Computed values

| crystal | symmetry | functional | theoretical minimum direct band gap [eV] | theoretical fundamental gap including spin–orbit effects [eV] |
|---|---|---|---|---|
| Ga7S10 | R32 | HSE | 3.41 | 3.38 |